Calculated properties

Q: What does harmonic transition-state theory on RPBE//rev-vdW-DF2 give for acetylacetonate ligand transfer to the Al/Sc-terminated Al$_3$Sc(111) surface (Al(C$_2$H$_5$)$_2$(acac)* → Al(C$_2$H$_5$)$_2$* + acac*) (acac: acetylacetonate) (remark: DFT didn't follow the whole path)?
A: The log10 of the backward rate constant in s⁻¹ (300 °C, per site at unit coverages) is 2.3 and the log10 of the reaction probability per collision from the gas (300 °C) is -17.5.

Task: estimate the r2SCAN meta-GGA result for an O atom (bonded to 2 In and 2 Ga; 3.61 Å from the defect) at an O vacancy holding one H (charge +1; as H on metal; the missing O was bonded to 1 In and 2 Zn; nearest metals Zn at 1.8 Å, In at 2.2 Å, Zn at 2.3 Å, In at 2.8 Å and Ga at 3.1 Å) in amorphous InGaZnO4 (cooled at 270 K/ps) (remark: such values missed their lab check; a learned potential made the glass; includes a lasting rearrangement of the glass).
Answer: quadrupole coupling C_Q of ¹⁷O 1.74 MHz and field-gradient asymmetry η 0.68

Task: estimate the r2SCAN meta-GGA result for interstitial H near a-SiO$_2$ on a-InGaZnO$_4$, model 2 (distance to interface 1 = 0.6 Å, in a-InGaZnO$_4$, CN(O) = 1 at q = +1, CN(In) = 1 and CN(Zn) = 1 at q = -1) (remark: one site in one model; shallow levels aren't counted; includes a wider rearrangement of the stack).
Answer: stable charge across the gap of amorphous InGaZnO4 1 e

Q: What does ωB97M(2)//PBE0-D3(BJ) give for the gas-phase reaction Ni(CO)4 → Ni(CO)3 + CO (remark: this method missed its lab check)?
A: The bond dissociation enthalpy at 298 K is 157.2 kJ/mol.

Q: What does r2SCAN-D4//ωB97X-D3(BJ) give for the gas-phase electron-impact dissociative ionization e + InFBr → InF⁺ + Br + 2e (remark: not checked against measurements)?
A: The thermochemical threshold energy at 0 K is 11.38 eV.

Task: estimate the HSE06 hybrid DFT result for P on Si's site in HfSiO4 (I41/amd) (net spin 1 μB at charge -2 and 0 μB at charge -3) (remark: one charge is never the lowest (negative U); it has rearranged away from the named sites; such energies were too low in their lab check).
Answer: vertical photoionization energy (electron release from charge -3) 3.59 eV and vertical emission energy if radiative (hole capture at charge -3) 3.65 eV

Q: What does r2SCAN+rVV10 give for Te-substituted Pbca Hf$_{0.5}$Zr$_{0.5}$O$_2$ (antipolar orthorhombic), Te/(all cations) = 12.5% (stress-free, Hf$_{14}$Zr$_{14}$Te$_4$O$_{64}$ SQS supercell, one configuration) (remark: not checked against measurements)?
A: The energy relative to the polar Pca21 phase is 10.7 meV per formula unit.

Q: What does ωB97M-V//r2SCAN+rVV10 give for the reaction Mo(CO)5* + H2 → Mo(CO)4(H2)* + CO on amorphous Si3N4 with 4.3 NH2 and 4.3 NH per nm², carrying the product of Mo(CO)6 → Mo(CO)5* + CO (1.16 nm² cell) (remark: not checked against measurements; its edge-sharing tetrahedra may be unusually reactive; one patch of a glass that a learned potential made; the ligand could probably leave far faster unaided; the slab has a lower form)?
A: The activation barrier (from the adsorbed state) is 1.23 eV and the transition-state energy (relative to the separated reactants) is 1.12 eV.